First-principles data

## W2VB4 (Immm)
GGA-PBEsol results
θD from the mean sound velocity: 669.8 K

## ordered Zr0.75Hf0.25N (Pmm2)
GGA-PBEsol results
θD from the mean sound velocity: 615.6 K

## Ag4Au2TaNbSe8 (P-4m2)
GGA-PBEsol results
θD from the mean sound velocity: 160.7 K

## Be3Cd3Se2Te4 (P3m1)
GGA-PBEsol results
θD from the mean sound velocity: 203.0 K

## Ga3AlP2Sb2 (Cmm2)
rVV10+SOC results
θD from the mean sound velocity: 311.4 K

## Ba2ZnCd3Al2Si2 (C2)
PET-OMAD-S (machine-learned potential) results
θD from the mean sound velocity: 294.8 K

## CsRbSr2As2 (P4mm)
GGA-PBEsol results
θD from the mean sound velocity: 134.4 K

## LiCuAl2S4 (I-4)
GGA-PBEsol results
θD from the mean sound velocity: 398.1 K

## ScZr2Al (P4/mmm)
r²SCAN results
θD from the mean sound velocity: 323.7 K

## ordered Sn0.1Si0.9 (Imm2)
GGA-PBEsol results
θD from the mean sound velocity: 518.4 K

## Sc2SiTe (R-3m)
GGA-PBEsol results
θD from the mean sound velocity: 350.2 K

## Ti2WPd (P4/mmm)
GGA-PBEsol results
θD from the mean sound velocity: 346.9 K

## La6SbAs3Se2 (C2)
GGA-PBEsol results
θD from the mean sound velocity: 269.3 K

## Ta3NbNi2 (Amm2)
MACE-MPA-0 (machine-learned potential) results
θD from the mean sound velocity: 209.9 K

## arsenopyrite iron arsenic sulfide, 4.5 GPa
GGA-PBEsol results
θD from the mean sound velocity: 628.1 K

## PbMgSeTe (R3m)
GGA-PBEsol results
θD from the mean sound velocity: 218.0 K

## CrVO4-type aluminum phosphate
GGA-PBEsol results
θD from the mean sound velocity: 810.1 K
experimental value: AlPO4 (α-quartz type, P3121): Debye temperature 492.5 K (298 K, from elastic constants, ultrasonic pulse)

## Ta2HfAl9 (Fmmm)
GGA-PBEsol results
θD from the mean sound velocity: 507.3 K

## ordered In0.8Al0.2As (Imm2)
PET-MAD-S 1.6 (machine-learned potential) results
θD from the mean sound velocity: 253.8 K

## CsGaC2S6 (R-3)
GGA-PBEsol results
θD from the mean sound velocity: 232.0 K

## CuAl3As2Te2 (P-4m2)
GGA-PBEsol results
θD from the mean sound velocity: 296.1 K

## D022 MoNi3
GGA-PBEsol results
θD from the mean sound velocity: 488.1 K

## Zn8Se3Te5 (P3m1)
GGA-PBEsol results
θD from the mean sound velocity: 235.9 K

## Na2LiGaI4 (I4/mmm)
LDA results
θD from the mean sound velocity: 174.4 K